Calculated properties

the Br-loss channel forming WBr2⁻ in DEA to gaseous WBr3 was studied in B2GP-PLYP-D3(BJ)//ωB97X-D3(BJ) (remark: not checked against measurements; a ground state's spin is unsure), where its thermochemical threshold energy at 0 K equals 1.97 eV.
Within ωB97M-V//ωB97X-D3(BJ), the gas-phase ion-pair formation e⁻ + SnCl2(thf) → SnCl2⁻ + THF⁺ + e⁻ (thf: tetrahydrofuran) (remark: not checked against measurements) is found to have a thermochemical threshold energy at 0 K of 8.52 eV.
the gas-phase dissociative ionization e⁻ + InCl(NMe2) → InCl + NMe2⁺ + 2 e⁻ was studied in ωB97M-V//ωB97X-D3(BJ) (remark: not checked against measurements; a ground state's spin is unsure; the ion is taken intact, though it has a lower isomer), where its thermochemical threshold energy at 0 K equals 9.32 eV.
Within r²SCAN-D4//ωB97X-D3(BJ), the gas-phase ion-pair formation e⁻ + Ru(acac)(cod) → Ru(acac)⁻ + cod⁺ + e⁻ (acac: acetylacetonato, cod: 1,5-cyclooctadiene) (remark: not checked against measurements) is found to have a thermochemical threshold energy at 0 K of 11.64 eV.
Within PBE0-D3(BJ)//ωB97X-D3(BJ), the gas-phase dissociative ionization e⁻ + ZnH(NEt2) → ZnH + NEt2⁺ (rearranged) + 2 e⁻ (remark: not checked against measurements) is found to have a thermochemical threshold energy at 0 K of 8.06 eV.
the gas-phase dissociative ionization e⁻ + SiEt → Si + C2H5⁺ + 2 e⁻ was studied in CCSD(T)//ωB97X-D3(BJ) (remark: not checked against measurements), where its thermochemical threshold energy at 0 K equals 10.86 eV.
Within B2GP-PLYP-D3(BJ)//ωB97X-D3(BJ), dissociative ionization of gaseous IrCl(CO)2 to IrCl(CO)⁺ + CO + 2e⁻ by electron impact (remark: not checked against measurements) is found to have a thermochemical threshold energy at 0 K of 12.04 eV.
FeO(OH)⁻ formation through loss of neutral OH in DEA to gaseous FeO(OH)2 was studied in CCSD(T)//ωB97X-D3(BJ) (remark: not checked against measurements; some of this molecule's thresholds have a large triples correction), where its thermochemical threshold energy at 0 K equals 1.05 eV.